Simulation summary

When the point defect Sr_Zr in monoclinic ZrO₂ is calculated with r2SCAN meta-GGA, the shortest Sr–O bond length, q = -1 is 2.29 Å and the displacement of Sr from the lattice site in charge state -1 is 0.17 Å.

We ran DD-RSH-CAM on the point defect Sr_Ga in β-Ga₂O₃ (Wyckoff position 4i, 6-fold coordinated by O, average bond length 2.00 Å) and found that its shortest Sr–O bond length, q = +1 is 2.20 Å, its displacement of Sr from the lattice site in charge state +1 is 0.17 Å, its shortest Sr–O bond length, q = 0 is 2.24 Å, its displacement of Sr from the lattice site in charge state 0 is 0.22 Å, its shortest Sr–O bond length, q = -1 is 2.25 Å and its displacement of Sr from the lattice site in charge state -1 is 0.20 Å.

We ran DD-RSH-CAM on the point defect Sr_In in bixbyite In₂O₃ (Ia3̄, no. 206) (at the 8a Wyckoff position with 6 O nearest neighbours, average distance 2.18 Å) (remark: this charge state isn't settled) and found that its shortest Sr–O bond length, q = +3 is 2.30 Å, its displacement of Sr from the lattice site in charge state +3 is 0.69 Å, its shortest Sr–O bond length, q = +2 is 2.29 Å, its displacement of Sr from the lattice site in charge state +2 is 0.79 Å, its shortest Sr–O bond length, q = +1 is 2.39 Å and its displacement of Sr from the lattice site in charge state +1 is 0.00 Å.

When Sr on Sn's site in Zn2SnO4 (P4122) is calculated with r2SCAN meta-GGA, the shortest Sr–O bond length, q = 0 is 2.31 Å, the displacement of Sr from the lattice site in charge state 0 is 0.34 Å, the shortest Sr–O bond length, q = -1 is 2.30 Å, the displacement of Sr from the lattice site in charge state -1 is 0.21 Å, the shortest Sr–O bond length, q = -2 is 2.33 Å and the displacement of Sr from the lattice site in charge state -2 is 0.18 Å.

We ran r2SCAN meta-GGA on the point defect Sr_Cu in cuprite (Cu₂O) and found that its shortest Sr–O bond length, q = +1 is 2.34 Å and its displacement of Sr from the lattice site in charge state +1 is 0.82 Å.